slab of Si(110) whose top-layer atoms are each capped with one H, etch step (*Si)(*SiH)2SiF + HF(g) → (*Si)(*SiH)SiF2 + *SiH2 (HF breaking the Si-Si chain bond), simulation box with 1.25 nm² in-plane area | r2SCAN+rVV10 (remark: its k-points omit Γ, so the gap may be too wide) | slab HOMO energy vs. vacuum before the reaction step -5.45 eV | vacuum-aligned LUMO level of the starting slab -3.37 eV
NH₂/NH-terminated a-Si₃N₄ (4.3 NH₂ nm⁻², 4.3 NH nm⁻²), etch step (*N)3Si(NH2) + HF(g) + NH3(g) → (*N)3SiF + NH3(g) + NH3(g) (HF replacing NH2, with NH3 as the proton's relay), initial d(Si-N) = 1.73, 1.73, 1.79, 1.79 Å at the reacting Si, 1.73 Å bond broken, cell area 1.16 nm² | r2SCAN+rVV10 (remark: one patch of a glass that a learned potential made; one site of one small amorphous model; the surface is metastable, as it has a lower form) | slab HOMO energy vs. vacuum before the reaction step -4.52 eV | vacuum-aligned LUMO level of the starting slab -0.78 eV
methylated amorphous SiO2 (a model of SiOCH), with 2.8 Si-CH3 and 1.4 OH per nm², full inhibitor layer of butyltrihydroxysilane (bound by Si(nBu)(OH)3 → SiC4H11O3* + H*, opening a bond of the surface), 1.45 nm² cell, 2.8 molecules per nm² | r2SCAN+rVV10 (remark: one patch of a glass that a learned potential made; the slab may have a lower form) | absolute energy of the slab's highest occupied level (vs. vacuum) -7.03 eV | conduction-band edge of the slab with respect to the vacuum level -1.71 eV
chlorine-terminated Si(001)-2×1 surface, reaction AsH3(g) + Cl* → AsH2* + HCl(g) (exchange with a surface group; the two bonds swap partners) at a surface Ge atom next to Si, simulation box cross-sectional area: 2.36 nm2 | r2SCAN+rVV10 (remark: its k-points omit Γ, so the gap may be too wide) | slab HOMO energy vs. vacuum before reaction -6.40 eV | E_LUMO − E_vac of the slab before reaction -4.56 eV | vacuum-referenced highest occupied level of the reacted slab once any volatile product has desorbed -6.25 eV | vacuum-aligned lowest empty level of the slab after reaction and purge of any gaseous product -4.41 eV
dimerized Ge(100)-(2×1) with one terminal Ge-H bond per dimer atom, etch step (*Ge)2(*GeH)GeH + HF(g) → (*Ge)(*GeH)GeHF + *GeH (HF breaking the Ge-Ge back bond), simulation box with 1.28 nm² in-plane area | r2SCAN+rVV10 (remark: its k-points omit Γ, so the gap may be too wide) | slab HOMO energy vs. vacuum before the reaction step -4.93 eV | vacuum-aligned LUMO level of the starting slab -3.54 eV